Computed values

PET-OMat-S (machine-learned potential) predicts that monoclinic Hf2S5SeV [No. 8] (remark: doubtful: it includes the strain energy of another functional's geometry) has a VHf2Se6–VHf2S6 mixing energy (P-31m endmembers as reference) of 2.113 meV/atom.